1. Mg$_{3}$VO$_{4}$ [P2/c]: HSE calculated smallest direct gap 3.28 eV
2. ScF$_{3}$ [P6$_{3}$22]: HSE calculated energy gap 9.13 eV
3. TiFe$_{3}$Ga$_{2}$ [P$\bar{3}$m1]: r²SCAN cell volume per atom 13.2 Å3/atom
4. Ba$_{2}$Sr$_{2}$BeO$_{5}$ [P$\bar{1}$]: r2SCAN+rVV10 magnetization M 0.00 Bohr magnetons per atom
5. HgMn$_{4}$Te$_{4}$ [P4/nmm]: HSE calculated smallest direct gap 1.36 eV, calculated band gap including spin-orbit coupling 1.03 eV
6. Sr$_{2}$TiVN$_{4}$ [P4/nmm]: PBEsol+DMFT at 600 K magnetic-ion share of the DMFT DOS at the gap edge where that share is smaller (0 if gapless or if a wide band sets the gap) 0.00 %
7. Sc$_{2}$Br$_{3}$ [C2/m]: r2SCAN+rVV10 magnetization M 0.00 Bohr magnetons per atom
8. RbPO3 [C2/c]: r²SCAN G 15 GPa, Young's modulus E 39 GPa